| formula | system | method | remark | adsorption energy (negative if bound) [eV] |
|---|---|---|---|---|
| AlMe3 adsorbed on hydroxylated α-Al2O3(0001), with 15.3 bridging OH per nm² | non-dissociative adsorption, θ = 0.73 nm⁻² | HSE06-D3//r²SCAN+rVV10 | not checked against measurements; counts from the monomer, though the vapour can be largely dimers | -1.78 |